Computed values

r²SCAN predicts that cubic antiperovskite Ca3SbN has a G-modulus of 54 GPa and an E of 126 GPa.
the study of adsorption in HSE06+D4 (starting from r²SCAN's structures) gives the (0 1 0) surface of Ho2Ni2Bi [Cmmm, no. 65] an OH adsorption energy (HSE06+D4) of -1.89 eV, a HSE06+D4 adsorption energy of chlorine of -2.45 eV and a chlorine adsorption energy minus OH adsorption energy from HSE06 with the D4 dispersion correction of -0.57 eV.
r²SCAN+rVV10 gives Li7Ti7Nb5O30 [P3, no. 143] a volumetric mass density of 4.22 g/cm3, an energy relative to the most stable decomposition products of 52 meV per atom and an E_coh per atom of 6.36 eV per atom.
r²SCAN predicts that the (2 1 1) surface of LuPt2Si [Pnma, no. 62] has a γ_surf of 1.55 J/m2.
r²SCAN gives KAg23S8F8 [P1, no. 1] a volume of 17.9 Å3/atom.
r²SCAN gives the (1 3 0) surface of AgCdInSe3 [C2221, no. 20] (remark: on (130), next to In and Se) a H2 dissociation barrier starting from the gas-phase molecule at the r2SCAN level of 0.773 eV, a DFT-r2SCAN reaction barrier for H2 dissociation from the adsorbed molecular precursor of 0.83 eV, a r2SCAN saddle-point energy for H2 dissociation of 0.77 eV and a r2SCAN dissociative adsorption energy of H2 (adjacent fragments) of 0.15 eV.
r²SCAN predicts that Ce2Ni5B4 [C2/m, no. 12] has a formation energy from the elements of -0.49 eV per atom.
r²SCAN+rVV10 predicts that wolframite-type ScNbO4 [P2/c] has a formation energy from the elements of -3.41 eV per atom.
r²SCAN+rVV10 gives a neutral Te vacancy in CuCd2GaTe4 [I-4] a change in net magnetic moment per vacancy of 0.00 μ_B.
r²SCAN gives the (1 1 1) surface of Hf3SnO8 [P1, no. 1] a γ_surf of 1.48 J/m2.
r²SCAN gives L12 TiAl3 [Pm-3m] a net spin moment of 0.00 μ_B/atom.
optB86b-vdW gives the (1 0 2) surface of HfTe3 [P21/m, no. 11] (remark: perhaps lowered by a distortion) a γ_surf of 0.35 J/m2.